First-principles data

compound; space group; case; theory; result
Al1 In1 N4 Sc2; Cmmm; -; sX-LDA; computed direct band gap 1.869 eV
Ta5 V1; P4/mmm; uniaxial strain ∥ [110]: +3%, transverse dimensions constant; r2SCAN meta-GGA; lowest ω_opt(Γ) (< 0 if imaginary) 51.68 1/cm
Mg4Zn4S5Se3; P3m1; -; GGA-PBEsol; cell volume per atom 22.0 Å³ per atom
Ca2 Cd1 Se2 Te2 Zn1; Pmm2; -; r2SCAN meta-GGA; E_f -1.19 eV per atom